Formula; Symmetry; Functional; Result
RaPb2Br6; P-31m; r2SCAN+rVV10; "hole effective mass in the ab plane 4.5 m₀; m*h,∥c 1.4 m₀"
magnesium pyrovanadate; C2/m; DFT-r2SCAN; "hole effective mass at 13° from the a axis 1.5 m₀; hole mass 13° off the ab-plane normal 3.9 m₀; b-axis hole effective mass 7.1 m₀"